SrPtPdO6 (P312) | DFT-r2SCAN | lattice constant a: 5.207 Å | lattice constant c: 5.348 Å | density: 6.415 g/cm³ | mean distance to the nearest neighbour: 2.020 Å | shortest distance between two atoms: 1.956 Å
Pt3Al (I4/mcm), As substituting for Al, 1 in 8 | DFT-r2SCAN | density of states within about 0.4 eV of the Fermi level: 0.459 states/eV per atom
Rh8Ni (I4/mmm), (001) surface, 7.5 Å film | HISS | calculated band gap: 0.00 eV
CsO2Cl (Cmcm, no. 63), (100) face, 9.7 Å thick layer | DFT-r2SCAN | ionization energy: 4.94 eV
Cd3S2Se (Cc, no. 9) | DFT-PBEsol | volume: 25.9 Å³/atom
NiSeS (P213), (001) surface, 5.7 Å film | DFT-PBEsol | ionization energy: 5.07 eV
Mg3Zr4 (P6_3/m, no. 176), (0001) face, 7.5 Å thick layer | r2SCAN+rVV10 | density of states within about 0.2 eV of the Fermi level: 0.990 states/eV per atom
CoNi5 (Cmmm, no. 65), (010) face, 10.4 Å thick layer | SevenNet-0 (machine-learned potential) | surface energy: 1.97 J/m2